Computed values

Q: What does optB86b-vdW give for a 4 ML WSe2 film with layer sequence (AbA)(CaC)(BcB)(CbC) (stacking written from the bottom layer up, anion sites capitalized) (remark: not checked against measurements)?
A: The energy of the valence band top measured from the vacuum level above is -5.030 eV and the energy of the conduction band bottom with the top-side vacuum level set to zero is -3.931 eV.

Q: What does optB86b-vdW give for a bilayer of α-In2Se3 (fourfold side down) on α-In2Se3 (fourfold side up) in AcBbA BcCaB stacking (at +1% biaxial strain, sites lettered from the bottom, anions in capitals) (remark: not checked against measurements; a layer's own planes slip at some shifts, so it may keep its form only by symmetry)?
A: The energy of the valence band top measured from the vacuum level above is -6.492 eV and the energy of the conduction band bottom with the top-side vacuum level set to zero is -6.020 eV.

Task: estimate the rev-vdW-DF2 with spin-orbit coupling result for a 4-layer stack of H-MoTe2 in AbA BcB AbA BaB stacking (stacking written from the bottom layer up, anion sites capitalized) (remark: not checked against measurements).
Answer: vacuum-aligned VBM at K (upper-side vacuum) -4.898 eV, layer 1 contribution to the VBM (layers counted from the bottom) 2 %, layer 2 contribution to the VBM (layers counted from the bottom) 96 %, layer 3 contribution to the VBM (layers counted from the bottom) 2 %, layer 4 contribution to the VBM (layers counted from the bottom) 0.00 % and conduction band edge at a fraction 0.60 of the path from Γ to K with respect to the vacuum level above the slab -4.121 eV

Task: estimate the optB86b-vdW result for a 5-layer stack of WS2 in AbA CaC BcB CaC AcA stacking (sites lettered from the bottom, anions in capitals) (remark: not checked against measurements).
Answer: energy of the valence band top measured from the vacuum level above -5.343 eV and energy of the conduction band bottom with the top-side vacuum level set to zero -4.236 eV